[SevenNet-0 (machine-learned potential)] PbGe5 [Imm2]: atomic volume = 27.3 Å^3/atom
[RS-DDH] strontium nickel oxide Sr₃NiO₄ [R3̄c, #167]: largest single-site spin moment (m_max) = 1.465 Bohr magnetons
[HSE] scandium gallium aluminum nitride ScGaAl₂N₄ [R3m, #160], +1.5% biaxial strain in the (0001) plane: computed minimum direct energy gap = 3.782 eV
[AK13] MgGeN2 [I-42d]: average electronic part of the relative permittivity = 4.407, zero-frequency electronic refractive index (directional average) = 2.099, double refraction (ne − no) = 0.091